Computed values

According to r2SCAN+rVV10, ordered CdSn0.25Ge0.5Si0.25As2 (space group #3) has a density of 5.49 g/cm³, an energy above competing phases of 4 meV/atom and a cohesive energy of 3.04 eV/atom.